Within DFT (r2SCAN), ThNiSi (P63/mmc) is found to have an atomic volume of 19 Å³/atom.
Within r²SCAN+rVV10, AuScS2 (R-3m) is found to have an atomic volume of 22 Å³/atom.
Within hybrid DFT (HSE06), HgCd3GeTe6 (C2) is found to have a calculated bandgap of 1.4 eV.
NaBiSb (P-6m2) was studied in r²SCAN+rVV10, where its density ρ equals 6.79 g/cm^3, its energy above the convex hull of competing phases equals 123 meV atom⁻¹, its atomization energy per atom equals 2.32 eV atom⁻¹ and its N(EF) equals 0.41 per eV per atom.
GaSi2Se (P3m1) was studied in r²SCAN+rVV10, where its magnetic moment equals 0.0 μB per atom.
Sr3NiO4 (Pnma) was studied in hybrid DFT (HSE06), where its calculated bandgap equals 3.8 eV.
Ni3Ge4 (C2/m) was studied in DFT (r2SCAN), where its magnetic moment equals 0.0 μB per atom.
LaBiHf2O7 (P43) was studied in hybrid DFT (HSE06), where its calculated direct band gap equals 4.69 eV.